{"compound": "Hg2STe", "space_group": "R3m", "method": "DFT (r2SCAN)", "remark": "without LO-TO splitting", "highest phonon wavenumber at q = 0 (without LO–TO splitting) [cm-1]": 235}
{"compound": "tetragonal Cu2 Te2 Tl1", "space_group": "No. 139", "system": "+1% biaxial strain in the (001) plane", "method": "LAK", "volume [Å³/atom]": 27.6}